Computed values

| Compound | Symmetry | Theory | Remark | Mixing energy relative to Cu3VS4 and Li3VS4 in the P-43m structure [meV atom⁻¹] |
|---|---|---|---|---|
| VCuLi2S4 | P-42m | PBEsol | doubtful: the cell and its end members may not have kept one structure | -4.568 |
| VCu2LiS4 | P-42m | BLYP | doubtful: the cell and its end members may not have kept one structure | -6.149 |